Calculated properties

At the N12 level, Ga₈Pt₆Si [R3̄] shows a density of states within about 0.4 eV of the Fermi energy of 0.227 states/eV per atom.
At the PBEsol level, a neutral N vacancy (next to 5 Ti and 1 Zr) in ZrTi3N2 [Amm2] (24-atom cell) shows a density of states within about 0.4 eV of the Fermi energy of 0.649 states/eV per atom.